## ZrO2 in the amorphous state, reaction Zr-O + HBr → Zr-Br + H-O of one molecule with one Zr-O bond, at one 2.38 Å bond picked as typical, with the attacked Zr bonded to 6 O, and the leaving O to 4 Zr at angles of 86°, 92° and 92° to the bond
PBE0-D3(BJ) on r2SCAN+rVV10 geometries results
remark: a learned potential made the glass; the molecule falls apart with no barrier
calculated cell bandgap at the Γ point after the reaction: 5.12 eV

## Zn2SiO4 in the amorphous state, reaction Zn-O + H2 → Zn-H + H-O of one molecule with one Zn-O bond, at one 1.94 Å bond picked as typical, with the attacked Zn bonded to 4 O, and the leaving O to 1 Si and 2 Zn at angles of 101° and 134° to the bond
r2SCAN+rVV10 results
remark: a learned potential made the glass; reducing the cations instead may be far more favourable
calculated transition-state band gap at Γ: 2.85 eV
calculated cell bandgap at the Γ point after the reaction: 2.79 eV

## La2Hf2O7 in the amorphous state, reaction La-O + HF → La-F + H-O of one molecule with one La-O bond, at one 2.39 Å bond picked for a low transition state, with the attacked La bonded to 8 O, and the leaving O to 1 Hf and 2 La at angles of 100° and 115° to the bond
PBE0-D3(BJ) on r2SCAN+rVV10 geometries results
remark: a learned potential made the glass; the molecule falls apart with no barrier; the attacked bond doesn't fully break
calculated cell bandgap at the Γ point after the reaction: 5.85 eV

## amorphous BN with sp² bonding, reaction B-N + H2S → B-SH + H-N of one molecule with one B-N bond, at one 1.42 Å bond picked as typical, with the attacked B bonded to 3 N, and the leaving N to 3 B at angles of 102° and 115° to the bond
PBE0-D3(BJ) on r2SCAN+rVV10 geometries results
remark: the glass is a bond-switching model; the attacked bond doesn't fully break
calculated transition-state band gap at Γ: 3.93 eV
calculated cell bandgap at the Γ point after the reaction: 3.76 eV

## SrTiO3 in the amorphous state, reaction Sr-O + H2 → Sr-H + H-O of one molecule with one Sr-O bond, at one 2.47 Å bond picked for a low product, with the attacked Sr bonded to 8 O, and the leaving O to 1 Ti and 2 Sr at angles of 102° and 117° to the bond
PBE0-D3(BJ) on r2SCAN+rVV10 geometries results
remark: a learned potential made the glass; reducing the cations instead may be far more favourable; the attacked bond doesn't fully break; a higher saddle may lie on the way
calculated transition-state band gap at Γ: 5.60 eV

## GeSe in the amorphous state, reaction Ge-Ge + HCl → Ge-Cl + H-Ge of one molecule with one Ge-Ge bond, at one 2.47 Å bond picked as typical, with the attacked Ge bonded to 2 Se and 2 Ge, and the leaving Ge to 2 Se and 2 Ge at angles of 91°, 102° and 151° to the bond
PBE0-D3(BJ) on r2SCAN+rVV10 geometries results
remark: a learned potential made the glass; the highest of 2 saddles; a higher saddle may lie on the way
calculated transition-state band gap at Γ: 1.96 eV

## amorphous GeO2, reaction Ge-O + CH3OH → Ge-OCH3 + H-O of one molecule with one Ge-O bond, at one 1.76 Å bond picked as typical, with the attacked Ge bonded to 4 O, and the leaving O to 2 Ge at an angle of 126° to the bond
PBE0-D3(BJ) on r2SCAN+rVV10 geometries results
remark: a learned potential made the glass; the attacked bond doesn't fully break
calculated transition-state band gap at Γ: 4.97 eV
calculated cell bandgap at the Γ point after the reaction: 4.22 eV

## amorphous TeO2, reaction Te-O + HF → Te-F + H-O of one molecule with one Te-O bond, at one 1.89 Å bond picked for a low transition state, with the attacked Te bonded to 4 O, and the leaving O to 2 Te at an angle of 107° to the bond
PBE0-D3(BJ) on r2SCAN+rVV10 geometries results
remark: a learned potential made the glass
calculated band gap at Γ of the host cell before the molecule is added: 4.59 eV
calculated Γ-point band gap of the supercell in the pre-reaction complex: 4.55 eV
calculated cell bandgap at the Γ point after the reaction: 4.63 eV

## GeS2 in the amorphous state, reaction Ge-S + HBr → Ge-Br + H-S of one molecule with one Ge-S bond, at one 2.27 Å bond picked as typical, with the attacked Ge bonded to 4 S, and the leaving S to 2 Ge at an angle of 82° to the bond
PBE0-D3(BJ) on r2SCAN+rVV10 geometries results
remark: a learned potential made the glass
calculated band gap at Γ of the host cell before the molecule is added: 3.00 eV
calculated Γ-point band gap of the supercell in the pre-reaction complex: 3.04 eV
calculated transition-state band gap at Γ: 2.97 eV
calculated cell bandgap at the Γ point after the reaction: 2.97 eV

## amorphous Al3O3N, reaction Al-O + H2 → Al-H + H-O of one molecule with one Al-O bond, at one 1.84 Å bond picked as typical, with the attacked Al bonded to 3 O and 1 N, and the leaving O to 3 Al at angles of 112° and 141° to the bond
r2SCAN+rVV10 results
remark: a learned potential made the glass
calculated band gap at Γ of the host cell before the molecule is added: 3.90 eV

## Ga2O3 in the amorphous state, reaction Ga-O + HBr → Ga-Br + H-O of one molecule with one Ga-O bond, at one 1.79 Å bond picked for a low transition state and for a low product, with the attacked Ga bonded to 4 O, and the leaving O to 2 Ga at an angle of 103° to the bond
PBE0-D3(BJ) on r2SCAN+rVV10 geometries results
remark: a learned potential made the glass
calculated band gap at Γ of the host cell before the molecule is added: 4.58 eV

## In2O3 in the amorphous state, reaction In-O + HBr → In-Br + H-O of one molecule with one In-O bond, at one 2.19 Å bond picked as typical, with the attacked In bonded to 6 O, and the leaving O to 4 In at angles of 97°, 98° and 99° to the bond
PBE0-D3(BJ) on r2SCAN+rVV10 geometries results
remark: a learned potential made the glass
calculated band gap at Γ of the host cell before the molecule is added: 2.79 eV

## TiO2 in the amorphous state, reaction Ti-O + CH3OH → Ti-OCH3 + H-O of one molecule with one Ti-O bond, at one 1.95 Å bond picked as typical, with the attacked Ti bonded to 6 O, and the leaving O to 3 Ti at angles of 107° and 135° to the bond
PBE0-D3(BJ) on r2SCAN+rVV10 geometries results
remark: a learned potential made the glass
calculated band gap at Γ of the host cell before the molecule is added: 4.96 eV
calculated Γ-point band gap of the supercell in the pre-reaction complex: 4.92 eV

## HfSiO4 in the amorphous state, reaction Si-O + HCl → Si-Cl + H-O of one molecule with one Si-O bond, at one 1.65 Å bond picked as typical, with the attacked Si bonded to 4 O, and the leaving O to 1 Si and 2 Hf at angles of 95° and 127° to the bond
PBE0-D3(BJ) on r2SCAN+rVV10 geometries results
remark: a learned potential made the glass; the molecule splits at another bond first
calculated cell bandgap at the Γ point after the reaction: 6.66 eV

## CaMgSi2O6 in the amorphous state, reaction Mg-O + HF → Mg-F + H-O of one molecule with one Mg-O bond, at one 1.97 Å bond picked as typical, with the attacked Mg bonded to 4 O, and the leaving O to 1 Si and 2 Mg at angles of 112° and 125° to the bond
PBE0-D3(BJ) on r2SCAN+rVV10 geometries results
remark: a learned potential made the glass
calculated band gap at Γ of the host cell before the molecule is added: 6.39 eV

## La2O3 in the amorphous state, reaction La-O + CH3OH → La-OCH3 + H-O of one molecule with one La-O bond, at one 2.36 Å bond picked for a low transition state, with the attacked La bonded to 6 O, and the leaving O to 4 La at angles of 98°, 102° and 103° to the bond
PBE0-D3(BJ) on r2SCAN+rVV10 geometries results
remark: a learned potential made the glass
calculated band gap at Γ of the host cell before the molecule is added: 5.41 eV